First-principles data

Task: estimate the DFT-PBEsol result for monoclinic Sc4InAl2GaN8 (P2/m).
Answer: directionally averaged hole effective mass (harmonic mean) 0.278 m_0, Hill-averaged shear modulus G_H 150.0 GPa, Young's modulus E in the Hill approximation 364.1 GPa and Γ-point frequency of the computational cell's topmost phonon branch 707.9 cm^-1

Q: What does rev-vdW-DF2 give for monoclinic WMoS3Se (Cm)?
A: The directionally averaged hole effective mass (harmonic mean) is 0.790 m_0.

Q: What does DFT (LDA) give for trigonal In6Ga6TeS2Se9 (P31m)?
A: The directionally averaged hole effective mass (harmonic mean) is 0.122 m_0.

Q: What does DFT (LDA) give for trigonal ordered Mg0.5Zn0.5Se (P3m1)?
A: The directionally averaged hole effective mass (harmonic mean) is 0.318 m_0.

Task: estimate the GLLB-SC result for monoclinic Ge2Sb4SeTe7 (Cm).
Answer: directionally averaged hole effective mass (harmonic mean) 0.300 m_0

Q: What does rev-vdW-DF2 give for GeTiO3 (R-3)?
A: The directionally averaged hole effective mass (harmonic mean) is 0.577 m_0.

Task: estimate the DFT (LDA) result for rhombohedral Sn4SeSO6 (R3m) (remark: doubtful).
Answer: directionally averaged hole effective mass (harmonic mean) 1.548 m_0

Q: What does DFT (LDA) give for monoclinic LuScY2O6 (Cm) (remark: doubtful)?
A: The directionally averaged hole effective mass (harmonic mean) is 1.330 m_0.

Task: estimate the PBE+D3(BJ) result for rhombohedral InGaSSe (R3m).
Answer: directionally averaged hole effective mass (harmonic mean) 0.221 m_0

Q: What does r2SCAN+rVV10 give for a sheet of β-GaS (P63/mmc) (1 layer)?
A: The directionally averaged hole effective mass (harmonic mean) is 3.256 m_0.

Q: What does PBE+D3(BJ) give for monoclinic ordered BeI0.5Br1.5 (Cm)?
A: The directionally averaged hole effective mass (harmonic mean) is 2.521 m_0, the Hill-averaged shear modulus G_H is 5.93 GPa, the Young's modulus E in the Hill approximation is 14.73 GPa, the Γ-point frequency of the computational cell's topmost phonon branch is 568.5 cm^-1, the E_mix (ref. BeBr2 and BeI2, both Ibam) is 5.294 meV per atom and the VRH Poisson's ratio is 0.242.

Q: What does DFT-PBE give for cubic Mg4SnPbO8 (F-43m) (remark: doubtful)?
A: The directionally averaged hole effective mass (harmonic mean) is 0.540 m_0.

Task: estimate the DFT-PBEsol result for vacancy-ordered double perovskite Cs2PtCl6 (Fm-3m).
Answer: directionally averaged hole effective mass (harmonic mean) 3.310 m_0 and Γ-point frequency of the computational cell's topmost phonon branch 333.5 cm^-1

Task: estimate the PBE+D3(BJ) result for monoclinic ordered InSe0.5S0.5 (Cm).
Answer: directionally averaged hole effective mass (harmonic mean) 0.189 m_0

Q: What does LDA+U give for tetragonal CaPbHf2O6 (I-42m)?
A: The directionally averaged hole effective mass (harmonic mean) is 1.415 m_0.

Task: estimate the DFT-PBE result for tetragonal HfZr2SnO8 (P-42m) (remark: doubtful).
Answer: directionally averaged hole effective mass (harmonic mean) 1.924 m_0